| Formula | Case | Method | Remark | Result |
|---|---|---|---|---|
| a-HfO<sub>2</sub> with an OH site density of 6.7 sites/nm² | reaction O-H* + Si3H8 → O-SiH(SiH3)2* + H2, surface cell area 1.19 nm², p = 10 Pa | transition-state theory on ωB97M-V//r2SCAN+rVV10 | r2SCAN+rVV10 missed its lab check on sticking probabilities; one patch of a glass that a learned potential made | k<sub>B</sub> T² d ln k/dT for the reaction from the adsorbed state at 250 °C 1.04 eV; base-10 logarithm of the unimolecular rate constant from the adsorbed state in s⁻¹ at 250 °C 1.0; decadic logarithm of the reverse reaction rate constant, k in s⁻¹, at 250 °C -5.5; log10 of the reactive sticking coefficient at 250 °C -8.6 |
| (101) face of α-cristobalite (SiO<sub>2</sub>) bearing 4.9 single silanol groups per square nanometer | reaction Ru(tmm)(CO)3 → Ru(tmm)(CO)2* + CO (Ru(tmm)(CO)3 = tricarbonyl(trimethylenemethane)ruthenium) at a full inhibitor layer of (dimethylamino)trimethylsilane (bound by SiMe3(NMe2) + H* → SiC3H9* + C2H7N; 2.5 per nm²), surface cell area 1.63 nm², p = 10 Pa | transition-state theory on ωB97M-V//r2SCAN+rVV10 | not checked against measurements; with estimated vibrations | k<sub>B</sub> T² d ln k/dT for the reaction from the adsorbed state at 250 °C 2.37 eV; base-10 logarithm of the unimolecular rate constant from the adsorbed state in s⁻¹ at 250 °C -9.2; decadic logarithm of the reverse reaction rate constant, k in s⁻¹, at 250 °C 7.4; log10 of the reactive sticking coefficient at 250 °C -22.8 |
| clean (100) surface of TiN | reaction [CH3O]* + Ru(tmm)(CO)3 → [CH3O]Ru(tmm)(CO)2* + CO (Ru(tmm)(CO)3 = tricarbonyl(trimethylenemethane)ruthenium) at a full inhibitor layer of trimethoxy(phenyl)silane (bound by SiPh(OMe)3 → SiC8H11O2* + CH3O*; 1.1 per nm²), surface cell area 1.78 nm², p = 10 Pa | transition-state theory on r2SCAN+rVV10 | not checked against measurements; from a constrained structure, not a true saddle; with estimated vibrations | k<sub>B</sub> T² d ln k/dT for the reaction from the adsorbed state at 250 °C 1.90 eV; log10 of the prefactor of the reaction from the adsorbed state in s⁻¹ at 250 °C 13.1; base-10 logarithm of the unimolecular rate constant from the adsorbed state in s⁻¹ at 250 °C -5.2; decadic logarithm of the reverse reaction rate constant, k in s⁻¹, at 250 °C 2.9; log10 of the reactive sticking coefficient at 250 °C -16.5 |
| bare Ru(0001) | reaction HfCl4 → HfCl3* + Cl* at a full inhibitor layer of butylsilane (bound by SiH3(nBu) → SiC4H10* + H2; 6.3 per nm²), less one molecule per cell,, 1.57 nm² cell, gas at 10 Pa | transition-state theory on optB88-vdW//r2SCAN+rVV10 | not checked against measurements; from a constrained structure, not a true saddle; the inhibitors move aside, over an unknown barrier; the reference layer relaxed to a lower form; the top may be a constrained point on the way into the layer; with estimated vibrations | k<sub>B</sub> T² d ln k/dT for the reaction from the adsorbed state at 250 °C 2.69 eV; base-10 logarithm of the unimolecular rate constant from the adsorbed state in s⁻¹ at 250 °C -13.5; decadic logarithm of the reverse reaction rate constant, k in s⁻¹, at 250 °C 2.9; log10 of the site-normalised forward rate (s⁻¹) at 250 °C, reverse step neglected -21.9 |
| clean (110) surface of tungsten | reaction C8H18O3P* + H2 → OctPO3H2 + H* at a full inhibitor layer of octylphosphonic acid (bound by OctPO3H2 → PC8H18O3* + ½ H2; 5.4 per nm²), surface cell area 1.48 nm², p = 10 Pa | transition-state theory on rev-vdW-DF2//r2SCAN+rVV10 | r2SCAN+rVV10 missed its lab check on layers' densities and losses | k<sub>B</sub> T² d ln k/dT for the reaction from the adsorbed state at 250 °C 0.99 eV; base-10 logarithm of the unimolecular rate constant from the adsorbed state in s⁻¹ at 250 °C 3.3; E<sub>A</sub> (Arrhenius) for volatile product desorption at 250 °C 1.61 eV; lg(k<sub>des</sub>/s⁻¹) for gaseous product desorption, T = 250 °C 8.5; log10 of the reactive sticking coefficient at 250 °C -16.8 |
| clean (111) surface of copper | reaction C6H5S* + H2O → PhSH + OH* at a full inhibitor layer of benzenethiol (bound by PhSH → C6H5S* + ½ H2; 5.4 per nm²), surface cell area 1.48 nm², p = 10 Pa | transition-state theory on r2SCAN+rVV10 | this method missed its lab check on layers' densities and losses; includes a rearrangement of the surface | k<sub>B</sub> T² d ln k/dT for the reaction from the adsorbed state at 250 °C 0.60 eV; log10 of the prefactor of the reaction from the adsorbed state in s⁻¹ at 250 °C 13.4; base-10 logarithm of the unimolecular rate constant from the adsorbed state in s⁻¹ at 250 °C 7.6 |